First-principles data

compound, case, theory, DOS within ~0.4 eV of EF [states/eV per atom]
inverse perovskite Sc3InN, "Ga_In, on 1 of 7 sublattice sites", DFT-r2SCAN, 0.453